Simulation summary

We ran r2SCAN on tetragonal Be6GeO8 in I-42m and found that its bulk modulus B is 188 GPa.